MgTi₂O₄ (#88) was studied in DFT (HSE06), where its band gap of the HSE06 run from which G0W0 starts equals 1.77 eV.